Computed values

| Compound | System | Theory | Remark | Nuclear quadrupole coupling constant C_Q of ¹⁷O [MHz] |
|---|---|---|---|---|
| melt-quenched amorphous InGaZnO4 (quench rate 270 K/ps) | O atom (bonded to 1 In, 2 Ga and 1 Zn; 2.96 Å from the defect) at interstitial H (charge -1; as H on metal; nearest metals Zn at 1.7 Å, In at 1.9 Å, Zn at 2.6 Å, Ga at 2.8 Å and Ga at 3.0 Å) | HSE06 on r2SCAN geometries | such values missed their lab check; a learned potential made the glass; usually not the lowest form at this charge | 2.63 |